Calculated properties

DFT-r2SCAN run on threefold-coordinated Si atom with one dangling bond and three Si neighbours, near the interface between Si2N2O and Si(001), 1.0 Å into the Si from interface 2, total charge -1, reaction: Si-H → H in one of that atom's back bonds (remark: one path at one site in one model; a carrier stays in the bands, so the reacting atoms have another charge; only H's modes are counted; the same calculation in HSE06 missed its lab check) finished: ZPE correction to the forward barrier (H) = -0.063 eV, ZPE correction to the forward barrier (D) = -0.044 eV, ΔZPE of the reverse barrier with hydrogen = -0.028 eV, ZPE(transition state) − ZPE(final state) for deuterium = -0.020 eV, ZPE correction to the reaction energy (H) = -0.035 eV, zero-point energy correction to the reaction energy, with deuterium = -0.025 eV
DFT-r2SCAN run on O vacancy near where Al2O3 meets the cation-terminated (001) face of In0.5Ga0.5As, 1.0 Å into the amorphous Al2O3 from interface 1, the upper cation-terminated (001) face of In0.5Ga0.5As against Al2O3, total charge +1, reaction: H in the O vacancy → the vacancy + H on a nearby anion (remark: one path at one site in one model; only H's modes are counted; not checked against measurements) finished: ZPE correction to the forward barrier (H) = -0.074 eV, ZPE correction to the forward barrier (D) = -0.052 eV, ΔZPE of the reverse barrier with hydrogen = -0.139 eV, ZPE(transition state) − ZPE(final state) for deuterium = -0.099 eV, ZPE correction to the reaction energy (H) = 0.065 eV, zero-point energy correction to the reaction energy, with deuterium = 0.046 eV
DFT-r2SCAN run on normal O site near the interface of an amorphous Al2O3 film on amorphous InGa3Zn2O8, 3.0 Å into the amorphous Al2O3 from interface 1, total charge +1, reaction: O-H → H on another O, sought towards the channel's middle (remark: one path at one site in one model; only H's modes are counted; not checked against measurements) finished: ZPE correction to the forward barrier (H) = -0.148 eV, ZPE correction to the forward barrier (D) = -0.105 eV, ΔZPE of the reverse barrier with hydrogen = -0.142 eV, ZPE(transition state) − ZPE(final state) for deuterium = -0.101 eV, ZPE correction to the reaction energy (H) = -0.005 eV, zero-point energy correction to the reaction energy, with deuterium = -0.004 eV
DFT-r2SCAN run on oxygen vacancy near the Si4O5N2/Si(001) interface, 4.7 Å into the amorphous Si4O5N2 from interface 1, total charge 0, reaction: among the atoms of Si-Si + H2, a step that breaks H-H and forms Si-H and Si-H (remark: one path at one site in one model; a more direct path may be much lower; may include a change elsewhere in the stack; only H's modes are counted; not checked against measurements) finished: ZPE correction to the forward barrier (H) = 0.016 eV, ZPE correction to the forward barrier (D) = 0.011 eV, ΔZPE of the reverse barrier with hydrogen = -0.103 eV, ZPE(transition state) − ZPE(final state) for deuterium = -0.073 eV, ZPE correction to the reaction energy (H) = 0.119 eV, zero-point energy correction to the reaction energy, with deuterium = 0.084 eV
DFT-r2SCAN run on nitrided-SiO2/Si(001), Si dangling bond (backed by three Si, a centre of the Pb family) near the interface, 1.0 Å into the Si from interface 1, total charge 0, reaction: Si• + H2 → Si-H + H (remark: one path at one site in one model; the released atom ends up bonded, not free; only H's modes are counted; the same calculation in HSE06 missed its lab check) finished: ZPE correction to the forward barrier (H) = -0.125 eV, ZPE correction to the forward barrier (D) = -0.088 eV, ΔZPE of the reverse barrier with hydrogen = -0.143 eV, ZPE(transition state) − ZPE(final state) for deuterium = -0.101 eV, ZPE correction to the reaction energy (H) = 0.018 eV, zero-point energy correction to the reaction energy, with deuterium = 0.013 eV
DFT-r2SCAN run on Si dangling bond back-bonded to two Si and one O near the interface of the HfO2/SiO2/Si(001) stack, 0.5 Å into the Si from interface 4, the lower (001) face of Si against SiO2, total charge 0, reaction: Si• + H2 → Si-H + H (remark: one path at one site in one model; the released atom ends up bonded, not free; only H's modes are counted; the same calculation in HSE06 missed its lab check) finished: ZPE correction to the forward barrier (H) = -0.151 eV, ZPE correction to the forward barrier (D) = -0.107 eV, ΔZPE of the reverse barrier with hydrogen = -0.165 eV, ZPE(transition state) − ZPE(final state) for deuterium = -0.117 eV, ZPE correction to the reaction energy (H) = 0.014 eV, zero-point energy correction to the reaction energy, with deuterium = 0.010 eV
DFT-r2SCAN run on near-interface oxygen vacancy in a-SiO2/a-InGaZnO4, 0.1 Å into the amorphous SiO2 from interface 2, total charge 0, reaction: the O vacancy + H2 → 2 H on its cations (remark: one path at one site in one model; only H's modes are counted; not checked against measurements) finished: ZPE correction to the forward barrier (H) = -0.033 eV, ZPE correction to the forward barrier (D) = -0.023 eV, ΔZPE of the reverse barrier with hydrogen = -0.026 eV, ZPE(transition state) − ZPE(final state) for deuterium = -0.018 eV, ZPE correction to the reaction energy (H) = -0.007 eV, zero-point energy correction to the reaction energy, with deuterium = -0.005 eV
DFT-r2SCAN run on a regular Ga-O bond near the interface of amorphous Al2O3 on amorphous In3GaZn2O8, 0.4 Å into the amorphous Al2O3 from interface 1, total charge 0, reaction: Ga-O + HF → Ga-F + H-O (remark: one path at one site in one model; the end is hardly a minimum; only H's modes are counted, with one too many at the saddle; not checked against measurements) finished: ZPE correction to the forward barrier (H) = 0.009 eV, ZPE correction to the forward barrier (D) = 0.006 eV, ΔZPE of the reverse barrier with hydrogen = -0.013 eV, ZPE(transition state) − ZPE(final state) for deuterium = -0.009 eV, ZPE correction to the reaction energy (H) = 0.022 eV, zero-point energy correction to the reaction energy, with deuterium = 0.015 eV
DFT-r2SCAN run on normal O site near the interface of an amorphous HfO2 film on amorphous InGaZnO4, 5.7 Å into the amorphous HfO2 from interface 1, total charge +1, reaction: O-H → H on another O, sought towards the channel's middle (remark: one path at one site in one model; an end point may not be fully relaxed; only H's modes are counted; not checked against measurements) finished: ZPE correction to the forward barrier (H) = -0.147 eV, ZPE correction to the forward barrier (D) = -0.104 eV, ΔZPE of the reverse barrier with hydrogen = -0.137 eV, ZPE(transition state) − ZPE(final state) for deuterium = -0.097 eV, ZPE correction to the reaction energy (H) = -0.010 eV, zero-point energy correction to the reaction energy, with deuterium = -0.007 eV
DFT-r2SCAN run on near-interface oxygen vacancy in a-HfO2/a-InGaZn4O7, 2.9 Å into the amorphous InGaZn4O7 from interface 2, total charge 0, reaction: the O vacancy + H2 → 2 H on its cations (remark: one path at one site in one model; the reactants have a lower arrangement; only H's modes are counted; not checked against measurements) finished: ZPE correction to the forward barrier (H) = -0.114 eV, ZPE correction to the forward barrier (D) = -0.081 eV, ΔZPE of the reverse barrier with hydrogen = -0.067 eV, ZPE(transition state) − ZPE(final state) for deuterium = -0.047 eV, ZPE correction to the reaction energy (H) = -0.047 eV, zero-point energy correction to the reaction energy, with deuterium = -0.033 eV
DFT-r2SCAN run on near-interface oxygen vacancy in a-Al2O3/a-InGaZn4O7, 1.3 Å into the amorphous Al2O3 from interface 2, total charge +1, reaction: H in the O vacancy → the vacancy + H on a nearby anion (remark: one path at one site in one model; the products have a lower arrangement; only H's modes are counted; not checked against measurements) finished: ZPE correction to the forward barrier (H) = -0.080 eV, ZPE correction to the forward barrier (D) = -0.056 eV, ΔZPE of the reverse barrier with hydrogen = -0.158 eV, ZPE(transition state) − ZPE(final state) for deuterium = -0.112 eV, ZPE correction to the reaction energy (H) = 0.078 eV, zero-point energy correction to the reaction energy, with deuterium = 0.055 eV
DFT-r2SCAN run on near-interface oxygen vacancy in a-ZrO2/a-SiO2, 0.3 Å into the amorphous ZrO2 from interface 1, total charge 0, reaction: the O vacancy + H2 → 2 H on its cations (remark: one path at one site in one model; the H2 is bound to the site; may include a change elsewhere in the stack; the reactants have a lower arrangement; only H's modes are counted; not checked against measurements) finished: ZPE correction to the forward barrier (H) = -0.081 eV, ZPE correction to the forward barrier (D) = -0.057 eV, ΔZPE of the reverse barrier with hydrogen = -0.069 eV, ZPE(transition state) − ZPE(final state) for deuterium = -0.049 eV, ZPE correction to the reaction energy (H) = -0.012 eV, zero-point energy correction to the reaction energy, with deuterium = -0.009 eV
DFT-r2SCAN run on Ga dangling bond back-bonded to three N atoms near the interface of SiO2 on the polar faces of Al0.25Ga0.75N, 0.6 Å into the Al0.25Ga0.75N from interface 1, the metal face, (0001), of Al0.25Ga0.75N against SiO2, total charge 0, reaction: Ga• + HCl → Ga-Cl + H (remark: one path at one site in one model; the released atom ends up bonded, not free; an end point may not be fully relaxed; may include a change elsewhere in the stack; more than one step, with one saddle converged; the path dips below its start; only H's modes are counted; not checked against measurements) finished: ZPE correction to the forward barrier (H) = -0.137 eV, ZPE correction to the forward barrier (D) = -0.097 eV, ΔZPE of the reverse barrier with hydrogen = -0.198 eV, ZPE(transition state) − ZPE(final state) for deuterium = -0.140 eV, ZPE correction to the reaction energy (H) = 0.061 eV, zero-point energy correction to the reaction energy, with deuterium = 0.043 eV
DFT-r2SCAN run on near-interface oxygen vacancy in a-HfO2/a-In2O3, 5.5 Å into the amorphous HfO2 from interface 2, total charge 0, reaction: the O vacancy + H2 → 2 H on its cations (remark: one path at one site in one model; may include a change elsewhere in the stack; only H's modes are counted; not checked against measurements) finished: ZPE correction to the forward barrier (H) = -0.193 eV, ZPE correction to the forward barrier (D) = -0.136 eV, ΔZPE of the reverse barrier with hydrogen = -0.164 eV, ZPE(transition state) − ZPE(final state) for deuterium = -0.116 eV, ZPE correction to the reaction energy (H) = -0.029 eV, zero-point energy correction to the reaction energy, with deuterium = -0.020 eV
DFT-r2SCAN run on threefold-coordinated Si atom bonded to two Ge and one Si close to the interface between a HfO2/SiO2 bilayer and Si0.75Ge0.25(001) epitaxially strained to Si, 0.6 Å into the Si0.75Ge0.25 from interface 4, the lower (001) face of Si0.75Ge0.25 against SiO2, total charge 0, reaction: Si-H + HF → Si-F + H2 (remark: one path at one site in one model; the products have a lower arrangement; only H's modes are counted; not checked against measurements) finished: ZPE correction to the forward barrier (H) = -0.113 eV, ZPE correction to the forward barrier (D) = -0.080 eV, ΔZPE of the reverse barrier with hydrogen = 0.000 eV, ZPE(transition state) − ZPE(final state) for deuterium = 0.000 eV, ZPE correction to the reaction energy (H) = -0.113 eV, zero-point energy correction to the reaction energy, with deuterium = -0.080 eV
DFT-r2SCAN run on Si dangling bond back-bonded to two Si and one O near the interface of the Hf0.5Zr0.5O2/SiO2/Si(001) stack, 0.5 Å into the Si from interface 4, the lower (001) face of Si against SiO2, total charge 0, reaction: Si• + H2 → Si-H + H (remark: one path at one site in one model; the released atom ends up bonded, not free; only H's modes are counted; the same calculation in HSE06 missed its lab check) finished: ZPE correction to the forward barrier (H) = -0.145 eV, ZPE correction to the forward barrier (D) = -0.103 eV, ΔZPE of the reverse barrier with hydrogen = -0.201 eV, ZPE(transition state) − ZPE(final state) for deuterium = -0.142 eV, ZPE correction to the reaction energy (H) = 0.056 eV, zero-point energy correction to the reaction energy, with deuterium = 0.039 eV
DFT-r2SCAN run on near-interface oxygen vacancy in a-HfO2/a-InGa3Zn2O8, 0.9 Å into the amorphous HfO2 from interface 2, total charge +1, reaction: H in the O vacancy → the vacancy + H on a nearby anion (remark: one path at one site in one model; the products have a lower arrangement; only H's modes are counted; not checked against measurements) finished: ZPE correction to the forward barrier (H) = -0.055 eV, ZPE correction to the forward barrier (D) = -0.039 eV, ΔZPE of the reverse barrier with hydrogen = -0.124 eV, ZPE(transition state) − ZPE(final state) for deuterium = -0.088 eV, ZPE correction to the reaction energy (H) = 0.070 eV, zero-point energy correction to the reaction energy, with deuterium = 0.049 eV
DFT-r2SCAN run on ordinary bond between two C atoms close to where SiO2 meets the polar faces of 4H-SiC (interface model 4), 1.1 Å into the 4H-SiC from interface 1, the Si face, (0001), of 4H-SiC against SiO2, total charge 0, reaction: C-C + HCl → C-Cl + H-C (remark: one path at one site in one model; the end is hardly a minimum; only H's modes are counted, with one too many at the saddle; not checked against measurements) finished: ZPE correction to the forward barrier (H) = 0.115 eV, ZPE correction to the forward barrier (D) = 0.081 eV, ΔZPE of the reverse barrier with hydrogen = -0.012 eV, ZPE(transition state) − ZPE(final state) for deuterium = -0.008 eV, ZPE correction to the reaction energy (H) = 0.127 eV, zero-point energy correction to the reaction energy, with deuterium = 0.090 eV
DFT-r2SCAN run on •Si≡O3 defect near the interface of SiO2 on Si-strained Si0.5Ge0.5(001), 3.6 Å into the amorphous SiO2 from interface 2, total charge 0, reaction: Si• + HCl → Si-Cl + H (remark: one path at one site in one model; an end point may not be fully relaxed; only H's modes are counted, with one too many at the saddle; not checked against measurements) finished: ZPE correction to the forward barrier (H) = -0.103 eV, ZPE correction to the forward barrier (D) = -0.073 eV, ΔZPE of the reverse barrier with hydrogen = 0.066 eV, ZPE(transition state) − ZPE(final state) for deuterium = 0.047 eV, ZPE correction to the reaction energy (H) = -0.169 eV, zero-point energy correction to the reaction energy, with deuterium = -0.120 eV
DFT-r2SCAN run on intact Hf–O bond near the amorphous HfO2/amorphous Al2O3 interface, 1.3 Å into the amorphous HfO2 from interface 1, total charge 0, reaction: Hf-O + H2 → Hf-H + H-O (remark: one path at one site in one model; the bonds that change differ from those named; only H's modes are counted; not checked against measurements) finished: ZPE correction to the forward barrier (H) = -0.079 eV, ZPE correction to the forward barrier (D) = -0.056 eV, ΔZPE of the reverse barrier with hydrogen = -0.123 eV, ZPE(transition state) − ZPE(final state) for deuterium = -0.087 eV, ZPE correction to the reaction energy (H) = 0.044 eV, zero-point energy correction to the reaction energy, with deuterium = 0.031 eV
DFT-r2SCAN run on an N dangling bond (backed by three Ga) near the interface of Si3N4 on the polar faces of GaN, 0.8 Å into the GaN from interface 2, the N face, (000-1), of GaN against Si3N4, total charge 0, reaction: N• + H2 → N-H + H (remark: one path at one site in one model; the released atom ends up bonded, not free; the reactants have a lower arrangement; only H's modes are counted; not checked against measurements) finished: ZPE correction to the forward barrier (H) = -0.083 eV, ZPE correction to the forward barrier (D) = -0.058 eV, ΔZPE of the reverse barrier with hydrogen = -0.301 eV, ZPE(transition state) − ZPE(final state) for deuterium = -0.213 eV, ZPE correction to the reaction energy (H) = 0.218 eV, zero-point energy correction to the reaction energy, with deuterium = 0.155 eV
DFT-r2SCAN run on a Ga dangling bond (backed by three N) near the interface of SiO2 on the polar faces of GaN, 0.7 Å into the GaN from interface 1, the Ga face, (0001), of GaN against SiO2, total charge 0, reaction: Ga• + H2 → Ga-H + H (remark: one path at one site in one model; the released atom ends up bonded, not free; only H's modes are counted; not checked against measurements) finished: ZPE correction to the forward barrier (H) = -0.101 eV, ZPE correction to the forward barrier (D) = -0.071 eV, ΔZPE of the reverse barrier with hydrogen = -0.124 eV, ZPE(transition state) − ZPE(final state) for deuterium = -0.088 eV, ZPE correction to the reaction energy (H) = 0.023 eV, zero-point energy correction to the reaction energy, with deuterium = 0.016 eV
DFT-r2SCAN run on a Ge dangling bond (backed by two Si and one Ge) near the interface of SiO2 on relaxed Si0.25Ge0.75(001), 1.4 Å into the Si0.25Ge0.75 from interface 1, total charge 0, reaction: Ge• + H2O → Ge-OH + H (remark: one path at one site in one model; the released atom ends up bonded, not free; only H's modes are counted; not checked against measurements) finished: ZPE correction to the forward barrier (H) = -0.221 eV, ZPE correction to the forward barrier (D) = -0.157 eV, ΔZPE of the reverse barrier with hydrogen = -0.097 eV, ZPE(transition state) − ZPE(final state) for deuterium = -0.069 eV, ZPE correction to the reaction energy (H) = -0.124 eV, zero-point energy correction to the reaction energy, with deuterium = -0.088 eV
DFT-r2SCAN run on nitrogen vacancy near the interface of (0001)-oriented Al0.25Ga0.75N with Al2O3, 4.0 Å into the Al0.25Ga0.75N from interface 1, the Ga face, (0001), of Al0.25Ga0.75N against Al2O3, total charge +2, reaction: H in the N vacancy → the vacancy + H on a nearby anion (remark: one path at one site in one model; the products have a lower arrangement; only H's modes are counted; not checked against measurements) finished: ZPE correction to the forward barrier (H) = -0.003 eV, ZPE correction to the forward barrier (D) = -0.002 eV, ΔZPE of the reverse barrier with hydrogen = -0.152 eV, ZPE(transition state) − ZPE(final state) for deuterium = -0.108 eV, ZPE correction to the reaction energy (H) = 0.149 eV, zero-point energy correction to the reaction energy, with deuterium = 0.105 eV
DFT-r2SCAN run on In DB (neighbors: 2 As, 1 O) near the HfO2/InAs(001) interface (In-terminated InAs), 0.3 Å into the InAs from interface 1, the upper cation-terminated (001) face of InAs against HfO2, total charge 0, reaction: In-H → bare In + H in a nearby bond (remark: one path at one site in one model; the bonds that change differ from those named; only H's modes are counted, with one too many at the saddle; not checked against measurements) finished: ZPE correction to the forward barrier (H) = 0.012 eV, ZPE correction to the forward barrier (D) = 0.009 eV, ΔZPE of the reverse barrier with hydrogen = -0.008 eV, ZPE(transition state) − ZPE(final state) for deuterium = -0.006 eV, ZPE correction to the reaction energy (H) = 0.020 eV, zero-point energy correction to the reaction energy, with deuterium = 0.014 eV
DFT-r2SCAN run on unsaturated bond on a Si atom bonded to three C atoms, close to the interface of Al2O3 on 4H-SiC(0001), 0.8 Å into the 4H-SiC from interface 1, the Si face, (0001), of 4H-SiC against Al2O3, total charge 0, reaction: Si-H → bare Si + H in a nearby bond (remark: one path at one site in one model; the bonds that change differ from those named; only H's modes are counted, with one too many at the saddle; the same calculation in HSE06 missed its lab check) finished: ZPE correction to the forward barrier (H) = 0.048 eV, ZPE correction to the forward barrier (D) = 0.034 eV, ΔZPE of the reverse barrier with hydrogen = 0.001 eV, ZPE(transition state) − ZPE(final state) for deuterium = 0.001 eV, ZPE correction to the reaction energy (H) = 0.046 eV, zero-point energy correction to the reaction energy, with deuterium = 0.033 eV
DFT-r2SCAN run on O vacancy close to the o-Hf0.5Zr0.5O2(100)/a-SiO2 heterointerface, 5.0 Å into the amorphous SiO2 from interface 1, total charge 0, reaction: Si-Si + H2O → Si-OH + H-Si (remark: one path at one site in one model; may include a change elsewhere in the stack; the products have a lower arrangement; the start differs between HSE06 and r2SCAN; only H's modes are counted, with one too many at the saddle; not checked against measurements) finished: ZPE correction to the forward barrier (H) = -0.066 eV, ZPE correction to the forward barrier (D) = -0.047 eV, ΔZPE of the reverse barrier with hydrogen = 0.002 eV, ZPE(transition state) − ZPE(final state) for deuterium = 0.001 eV, ZPE correction to the reaction energy (H) = -0.068 eV, zero-point energy correction to the reaction energy, with deuterium = -0.048 eV
DFT-r2SCAN run on Ge dangling bond back-bonded to two Ge and one O near the Al2O3/Ge(001) interface, 0.3 Å into the Ge from interface 2, the lower (001) face of Ge against Al2O3, total charge 0, reaction: Ge• + H2 → Ge-H + H (remark: one path at one site in one model; the released atom ends up bonded, not free; an end point may not be fully relaxed; more than one step, with one saddle converged; the path dips below its start; only H's modes are counted, with one too many at the saddle; not checked against measurements) finished: ZPE correction to the forward barrier (H) = -0.064 eV, ZPE correction to the forward barrier (D) = -0.045 eV, ΔZPE of the reverse barrier with hydrogen = -0.071 eV, ZPE(transition state) − ZPE(final state) for deuterium = -0.050 eV, ZPE correction to the reaction energy (H) = 0.007 eV, zero-point energy correction to the reaction energy, with deuterium = 0.005 eV
DFT-r2SCAN run on near-interface oxygen vacancy in a-Al2O3/a-InGaZnO4, 5.1 Å into the amorphous Al2O3 from interface 1, total charge +1, reaction: H in the O vacancy → the vacancy + H on a nearby anion (remark: one path at one site in one model; only H's modes are counted; not checked against measurements) finished: ZPE correction to the forward barrier (H) = -0.066 eV, ZPE correction to the forward barrier (D) = -0.047 eV, ΔZPE of the reverse barrier with hydrogen = -0.150 eV, ZPE(transition state) − ZPE(final state) for deuterium = -0.106 eV, ZPE correction to the reaction energy (H) = 0.084 eV, zero-point energy correction to the reaction energy, with deuterium = 0.060 eV
DFT-r2SCAN run on Si dangling bond with three Si back-bonds near the SiO2/Si0.75Ge0.25(001) interface, the Si0.75Ge0.25 strained to Si, 0.8 Å into the Si0.75Ge0.25 from interface 2, total charge +1, reaction: Si-H → bare Si + H in a nearby bond (remark: one path at one site in one model; the products have a lower arrangement; only H's modes are counted; the same calculation in HSE06 missed its lab check) finished: ZPE correction to the forward barrier (H) = -0.067 eV, ZPE correction to the forward barrier (D) = -0.047 eV, ΔZPE of the reverse barrier with hydrogen = -0.057 eV, ZPE(transition state) − ZPE(final state) for deuterium = -0.041 eV, ZPE correction to the reaction energy (H) = -0.010 eV, zero-point energy correction to the reaction energy, with deuterium = -0.007 eV
DFT-r2SCAN run on Ge DB backed by three O atoms near the Ge(001)/GeO2 interface, 3.7 Å into the amorphous GeO2 from interface 2, total charge 0, reaction: Ge-H + H2O → Ge-OH + H2 (remark: one path at one site in one model; the products have a lower arrangement; only H's modes are counted; not checked against measurements) finished: ZPE correction to the forward barrier (H) = -0.160 eV, ZPE correction to the forward barrier (D) = -0.113 eV, ΔZPE of the reverse barrier with hydrogen = -0.004 eV, ZPE(transition state) − ZPE(final state) for deuterium = -0.003 eV, ZPE correction to the reaction energy (H) = -0.156 eV, zero-point energy correction to the reaction energy, with deuterium = -0.111 eV
DFT-r2SCAN run on near-interface oxygen vacancy in a-La2O3/a-SiO2, 0.5 Å into the amorphous La2O3 from interface 1, total charge 0, reaction: the O vacancy + H2 → 2 H on its cations (remark: one path at one site in one model; only H's modes are counted; not checked against measurements) finished: ZPE correction to the forward barrier (H) = -0.078 eV, ZPE correction to the forward barrier (D) = -0.055 eV, ΔZPE of the reverse barrier with hydrogen = -0.051 eV, ZPE(transition state) − ZPE(final state) for deuterium = -0.036 eV, ZPE correction to the reaction energy (H) = -0.027 eV, zero-point energy correction to the reaction energy, with deuterium = -0.019 eV